Mg2ZnSi2GeP6 (Cm, #8); TPSS; calculated band gap 0.00 eV
HfPdBi(110) surface (I4mm, #107), 9.6 Å thick layer; PET-OMat-S (machine-learned potential); surface energy 0.91 J/m²
Ga3AlP4 (P3m1, #156); DFT (PBE); calculated widest gap near the Fermi level 1.397 eV; calculated gap between filled and empty levels 1.397 eV
manganese selenophosphate (MnPSe3) (C2/m, #12), 2D slab, 2L; DFT-LDA (remark: not the ground state); work function 5.23 eV
HfS2, I substituting for S in a sheet, 1 in 24; DFT (PBE) (remark: doubtful); net spin moment of the cell 0.248 μB; largest spin moment on one atom 0.013 μB
IrPtSi2 (Pmn21); TPSS; density of states within about 0.4 eV of the Fermi level 0.156 states/eV per atom
Cu2InScO4 (P-3m1, #164); DFT (PBE); volume 13.7 Å³ per atom
Ge3Si(11-20) surface (R3m, #160), hydrogen-terminated film, 4.0 Å thick; DFT (PBE); ionization potential 4.83 eV
InGaAlSb3(100) surface (Imm2, #44), 8.9 Å thick layer; DFT (PBEsol); mean distance to the nearest neighbour 2.684 Å; distance between the film's outermost nuclei 7.318 Å; shortest distance between two atoms 2.629 Å
CuSnO2 (P4mm, #99), 2D slab, 2L; DFT (PBEsol) (remark: doubtful); work function 4.92 eV
Fe3Ni20B6 (Fm-3m, #225), Zn incorporated on the Ni sublattice (Zn_{Ni}) (3-fold site), 1 out of 20; DFT (PBE) (remark: doubtful: the average over energy may be far from the value at the Fermi level itself, and can even change the other way); density of states within about 0.4 eV of the Fermi level 0.772 states/eV per atom; spin polarisation near the Fermi level -25.66 %
beta-MoNi4(001) surface, 3.5 Å thick layer; DFT (PBE); work function 4.87 eV
L12 MnPt3 (Pm-3m), neutral Pt vacancy, 32-atom cell, Mn-rich; DFT (PBEsol) (remark: doubtful: it includes the strain energy of another functional's geometry); defect formation energy 1.93 eV
SnGeO4 (Cmmm, #65); HSE06 hybrid DFT; calculated band gap 2.87 eV
ZrTa2Si6 (C222), neutral Ta vacancy, 36-atom cell, from the pure elements; DFT (PBE); defect formation energy 3.96 eV
yttrium orthoscandate (YScO3) (P-1, #2), neutral Y vacancy (V_{Y}), 30-atom supercell; DFT (PBEsol) (remark: doubtful: it relaxed to a cell whose proportions differ from the given one's by over 8%); net spin moment of the cell 1 μB; largest spin moment on one atom 0.280 μB
In2GaN3 (P3m1, #156), neutral In vacancy (V_{In}) (site 3 of 4), 36-atom supercell; HSE06 hybrid DFT; calculated gap between filled and empty levels 0.423 eV; largest spin moment on one atom 0.550 μB
Ba2CuO3 (Immm); TPSS; density of states within about 0.4 eV of the Fermi level 0.125 states/eV per atom
W2MoS4Se2, P incorporated on the Se sublattice (P_{Se}) (next to 2 Mo and 1 W) in a sheet, 1 out of 6; revTPSS (remark: doubtful); work function 5.86 eV
HfRh3 (Pm-3m), (111) surface, 4.5 Å film; PET-OMat-S (machine-learned potential); surface energy 1.97 J/m²
AlBN2(11-20) surface (P3m1, #156), 7.1 Å thick layer; PET-OMAD-S+D3(BJ) (machine-learned potential); surface energy 1.53 J/m²
Ti2WMoSi4 (Pmm2, #25), vanadium incorporated on the Ti sublattice (next to 4 Mo, 6 Si and 2 Ti), 1 out of 8; DFT (PBEsol); substitution energy 0.52 eV
YTaBr7Cl (P1, #1); SevenNet-l3i5+D3(BJ) (machine-learned potential); shear modulus (Hill average) 5.36 GPa; Young's modulus (Hill average) 14.03 GPa; highest zone-centre vibration of the computed cell 295.5 cm⁻¹; energy of mixing from YTaCl8 and YTaBr8 in the P2 structure -2.458 meV/atom; Poisson's ratio (Hill average) 0.308
In4Se3S (Pm), sheet, 1 layer; PBE+D3(BJ); energy of formation -0.44 eV per atom